First-principles data

Crystal  Space group  System  Method  Remark  Result
CaYIr4  #216  -  DFT (r2SCAN)  -  Poisson's ratio (Hill) 0.329; longitudinal sound velocity vl (polycrystalline) 4.640 km s⁻¹; S-wave velocity of the polycrystalline material 2.343 km s⁻¹; elastic-constant Debye temperature TD 299.5 K
Y2RuPdZn  #44  on the lattice of Y2RuNiZn  DFT (r2SCAN)  without LO-TO splitting  highest optical phonon frequency at Γ 253 cm⁻¹
CaReF6  #148  -  DFT-PBEsol  doubtful  reciprocal of the direction-averaged inverse hole effective mass 7.152 m_0
B4PAsSb2  #38  -0.75% biaxial strain in the (010) plane  hybrid DFT (HSE06)  -  calculated band-gap energy 1.22 eV
ordered Cs1.5Rb0.5S  #115  -  DFT (LDA)  -  calculated band-gap energy 1.61 eV
VNi  P4/mmm  -  rMS-RPBEl  -  V/N 11.7 A^3/atom
HfTi2Cu3  #164  on the lattice of HfTi2Zn3  PBEsol+SOC  -  calculated band-gap energy 0.00 eV
zinc silicon nitride  #160  at 6 GPa  CAM-B3LYP  -  calculated band-gap energy 5.56 eV